Calculated properties

Task: estimate the DD-PBE0 result for one F atom replacing one O atom in amorphous In-Ga-Zn oxide (In:Ga:Zn atomic ratio 3:2:1) (at an O site originally bonded to Ga at 1.88 Å, Zn at 1.98 Å, In at 2.36 Å, In at 2.58 Å) (remark: a learned potential made the glass; not checked against measurements; one site in one model).
Answer: Fermi level, counted upwards from the conduction band minimum, at which the ion takes two electrons and parts into a neutral O vacancy and a distant ion (charge +1) 0.53 eV

Task: estimate the DD-PBE0 result for one Cl atom replacing one O atom in amorphous In-Ga-Zn oxide (In:Ga:Zn atomic ratio 1:3:6) (at an O site originally bonded to In at 2.12 Å, Zn at 2.15 Å, In at 2.29 Å, In at 2.41 Å) (remark: a learned potential made the glass; not checked against measurements; one site in one model; includes a lasting rearrangement of the glass).
Answer: Fermi level, counted upwards from the conduction band minimum, at which the ion takes two electrons and parts into a neutral O vacancy and a distant ion (charge +1) 0.33 eV